crystal; system; functional; remark; substitution energy E_sub [eV]
wolframite-type WZnO4; Bi-for-W substitution (Bi_{W}), 1 of 8 replaced; r²SCAN+D3(BJ)-ATM; doubtful: it includes the strain energy of another functional's geometry; 8.08